DFT results

Calculations on the etch reaction PdCl2(s) + CF3COOH(g) → PdCl(CF3COO)(g) + HCl(g) of crystalline PdCl2 (Pnnm) with RPBE//r²SCAN+rVV10 (remark: only r2SCAN+rVV10 has a lab check's verdict) yield an overall ΔE per removed atom of 1.73 eV. With PBEsol on HSE06 geometries, we obtain for La on Zr's site next to Ta on Zr's site in monoclinic ZrO2 (P21/c) (charge -1, spin 1/2, about C1 symmetry, nucleus: La with 7 O at 2.27 to 2.46 Å, part of the defect, 3.38 Å from the atom with the most spin) (remark: hardly checked against measurements for such a metal; the isotropic part lacks core polarization) an isotropic HFCC for lanthanum-139 of -0.84 MHz and a ¹³⁹La dipolar hyperfine term A_dip (A∥ = A_iso + 2A_dip) of 0.65 MHz. Calculations on an In atom (neighbours O at 2.05, 2.06, 2.10, 2.18 and 2.27 Å; nearest metal Ga at 3.25 Å; 2.58 Å from the defect) at interstitial H (charge +1; as a hydroxyl; nearest metals Ga at 2.4 Å, In at 2.6 Å, Ga at 3.1 Å, Ga at 3.2 Å and In at 3.2 Å) in amorphous In-Ga-O with In:Ga = 1:2 with HSE06 ΔSCF on r²SCAN geometries (remark: not checked against measurements; a learned potential made the glass; includes a lasting rearrangement of the glass; without the cell's charged background, about 0.2 eV higher per unit of positive charge) yield an In 3d core-level binding energy shift relative to the In average in the defect-free film of 0.32 eV. With r²SCAN+rVV10, we obtain for the reaction SiH2Cl* + H* → SiH2* + HCl(g) (elimination from an adsorbed fragment; the group's Cl leaves with the other site's H, and its Si atom bonds to that site) at an atom of a step's edge and a top atom bonded to it (C-SiH2Cl and Si-H) on otherwise H-covered 4H-SiC(0001) with bilayer steps (2.62 nm² cell) (remark: not checked against measurements; the reference surface relaxed to a lower form) a barrier height of 2.84 eV. With HSE06-D3(BJ)//r²SCAN+rVV10, we obtain for the reaction Br* + H* → HBr(g) (recombinative desorption) at two neighbouring rebonded atoms at a step's foot (Ge-Br and Ge-H) on H-covered Si(001)-(2×1) with rebonded SB step edges, apart from the reacting sites (4.73 nm² cell) (remark: not checked against measurements; a state with two lone dangling bonds may have a lower, spin-polarized form) a net reaction energy to the desorbed, separated products of 2.62 eV. With rev-vdW-DF2, we obtain for the band of the symmetric N-H stretch of NH2 bonded to Hf (one mode per cell) at the reacting site before the step N-Hf(NH2)(NEtMe)2* + NH3 → N-Hf(NH2)2(NEtMe)* + HNEtMe (earlier: Hf(NEtMe)4 binds at N-H and loses NEtMe as HNEtMe, then NH3 replaces the grafted group's NEtMe with NH2, releasing HNEtMe) on NH2/NH-terminated β-Si3N4(0001) (6.0 NH2 nm⁻², 6.0 NH nm⁻²) (1.5 nm² cell) (remark: such values missed their lab check in r2SCAN+rVV10) a harm. freq. of 3374 cm⁻¹. Calculations on a defect pair of interstitial O and Y incorporated on the La sublattice in A-La2O3 (charge +2, on the O site with 4 La at 2.37 to 2.45 Å) with r2SCAN meta-GGA yield a q_Bader(O) averaged over 2 atoms 3.5 Å from the defect center of -1.44 e, a QTAIM charge of a single La atom 3.7 Å away from the defect centre of 2.08 e, a q_Bader(O) averaged over 2 atoms 3.8 Å from the defect center of -1.38 e and a q_Bader(O) averaged over 2 atoms 5.3 Å from the defect center of -1.42 e. Calculations on an added Cl atom in cobalt silicide CoSi2 (Fm-3m) (having taken the site of one Co, which it pushed off) with r2SCAN meta-GGA (remark: probably only metastable against splitting into two defects) yield a relaxation volume in a 192-site supercell of 19.0 Å^3, a minimum interatomic distance between the defect atom and Si of 2.46 Å and a QTAIM charge of the Cl defect atom of -0.92 e. With DFT (PBEsol), we obtain for Zn diffusion along the coincidence interface of Cu(111) with O-terminated α-quartz SiO2(0001) (matched at 4:1 surface cells, rotated by 0°, SiO2 strained by 2.8% and 2.8%) (remark: the same calculation in r2SCAN missed its lab check; an idealized interface) a relative energy of substitutional Zn, referenced to the most stable Zn state there of 0.07 eV, a relative energy of the substitutional Zn–vacancy pair on Cu sites, referenced to the most stable Zn state there of 0.00 eV and a relative energy of the Zn interstitial or interstitialcy, referenced to the most stable Zn state there of 0.54 eV. With HSE06 on r²SCAN geometries, we obtain for cleavage on the (110) plane of ScN (Fm-3m) (cut between atomic planes 1.59 Å apart, with Sc and N outermost on both sides) (remark: not checked against measurements) a relaxed work of separation W_sep in the 1×1 surface cell (both surfaces combined) of 5.93 J/m^2. With r²SCAN with HSE06 band edges, we obtain for Re on Ga's site in GaAl7N8 (Cm) (an ordered alloy) (remark: spin-orbit coupling matters here, and is left out; less sure for a partly filled d or f shell; a charge may not be stable; an unsure finite-size correction; the host's gap may be too narrow) a (4+/3+) thermodynamic transition level above the valence band edge of 0.12 eV and a (4+/3+) thermodynamic transition level below the conduction band edge of 5.10 eV. Calculations on a C atom (in C2H6In; bonded to 3 H and In; one of 2 alike) of reacted InMe3 (split into C2H6In (on O) and CH3 (on Ge)) on OH/H-terminated Ge(100)-(2×1) (one of each per dimer, all OH on the same side of the dimer row) (coverage 0.78 per nm²) with r²SCAN ΔSCF on r²SCAN+rVV10 geometries (remark: its lab check passed, but had no case like this; other products may be lower) yield a C 1s core-level binding energy (CLBE, from the surface's pre-adsorption vacuum level, aligned to one measured peak) of 288.49 eV. With PBEsol ΔSCF on r²SCAN+rVV10 geometries, we obtain for a surface Al atom (bonded to 5 O, and to N of the adsorbate; 1.9 Å below the adsorbate-free surface's top heavy atom) beside intact adsorbed EtNH2 on non-crystalline Al2O3 carrying 7.2 OH per nm² of surface (coverage 0.90 per nm²) (remark: one small patch, and a learned potential made the glass; the surface is metastable, as it has a lower form) a ΔE_B(Al 2p3/2) relative to the substrate line of 0.48 eV. Calculations on H_i near a-SiO2 on β-Ga2O3(-201) (5.2 Å into the β-Ga2O3 from interface 1, bonded to 1 O at charge +1, bonded to 1 Ga at charge -1) with HISS (remark: one site in one model; a metastable level in HSE06; the H stays a proton, with its electrons on the stack's own atoms; the same calculation in HSE06 missed its lab check) yield an ε(0/-1) above the β-Ga2O3 valence band maximum of 3.63 eV. With harmonic transition-state theory on RPBE//rev-vdW-DF2, we obtain for the reaction cyclo[CH2CH2CH2CH2CH]* → cyclo[CH2CH2CH2CHCH]* + H* on Al-terminated Ni2Al3(10-11) a log10 of the forward rate constant in s⁻¹ at 200 °C of 2.6, a log10 of the forward rate constant in s⁻¹ at 300 °C of 4.5, a log10 of the forward rate constant in s⁻¹ at 400 °C of 5.8 and a 300 °C reverse rate constant per site at unit coverages, log10(k/s⁻¹) of 2.3. Calculations on the removal of one surface atom as PI3(g) on I-covered InP(110) at a coverage of 5.4 I atoms/nm², starting from the clean surface (1.47 nm² cell) with RPBE//r²SCAN+rVV10 (remark: not checked against measurements; a rebuilt layer, which a real surface needn't reach; an upper bound) yield a ΔE_rem (minimum over sites found, any ligands supplied by the surface) of 2.16 eV.